Formula, Space group, System, Theory, Remark, Result, lab value
Al₂In₂BiAsSb₂, "Fmm2, No. 42", -, MACE-MPA-0 (machine-learned potential), -, formation energy -0.12 eV/atom, -
Ga₃BP₃As, "Amm2, No. 38", -, PBEsol, -, volume 18.4 Å³/atom, -
Ba3OS2, P-3m1, -, r2SCAN, -, lowest optical phonon at the zone centre (negative if imaginary) 54.14 cm⁻¹, -
Ir₄Bi₄SeS₃, "R3, No. 146", -, PBEsol, -, volume 19.6 Å³/atom, -
TaW₃Si₈, "Pmmm, No. 47", -, MACE-MPA-0 (machine-learned potential), -, shear modulus (Hill average) 181.8 GPa; Young's modulus (Hill average) 446.8 GPa; Poisson's ratio (Hill average) 0.229; longitudinal speed of sound in a polycrystal 7.314 km/s; transverse speed of sound in a polycrystal 4.337 km/s; elastic Debye temperature 597.6 K, -
AgBSeS, Cc, -, PBEsol, -, hole mass (harmonic mean over directions) 0.650 m_e; shear modulus (Hill average) 15.23 GPa; Young's modulus (Hill average) 38.68 GPa; highest zone-centre vibration of the computed cell 779.6 cm⁻¹; energy of mixing from AgBS2 and AgBSe2 in the C2/c structure 0.434 meV/atom; Poisson's ratio (Hill average) 0.270, -
CsRbAg₂BrCl₃, "Cm, No. 8", -, PBEsol, -, mean electron effective mass 0.37 m_e, -
InAl₃N₄, "Amm2, No. 38", "(001) biaxial strain, ε = +3%", r2SCAN, without LO-TO splitting, highest zone-center phonon frequency 730 cm-1, -
CuAu-ordered GaAlAs₂, "P4̄m2, No. 115", "(100) biaxial strain, ε = -0.75%", r2SCAN, -, lowest optical phonon at the zone centre (negative if imaginary) 88.41 cm⁻¹; mean lattice thermal conductivity at 300 K 45.49 W/(m K); lattice thermal conductivity across the c axis at 300 K 47.51 W/(m K); lattice thermal conductivity along the c axis at 300 K 41.47 W/(m K); mean lattice thermal conductivity at 300 K with a single isotope of each element 46.35 W/(m K), "unstrained Al0.5Ga0.5As (alloy, F-43m): thermal conductivity 11 W/(m K) (alloy)"
chalcopyrite ZnSiN₂, -, -, HSE06, -, elastic Debye temperature 777.9 K, -
Ag2AlF5, Immm, -, PBEsol, -, static dielectric constant 7.8, -
Sn₃GeS₄, "Pm, No. 6", -, LDA, -, lowest optical phonon at the zone centre (negative if imaginary) 46.11 cm⁻¹, -
Al4NP3, Amm2, -, GFN1-xTB (tight binding), -, volume 19.4 Å³/atom, -
Ta₅NbS₆, "P3̄1m, No. 162", -, PET-OMat-S (machine-learned potential), -, volume 15.4 Å³/atom, -
TlAlCl₂F₄, "C2/m, No. 12", fixed TlGaCl₂F₄ cell, HSE06, -, calculated smallest direct gap 3.153 eV, -
Cd₅S₃Te₂, "I4̄m2, No. 119", -, revTPSS, -, mean electron effective mass 0.09 m_e, -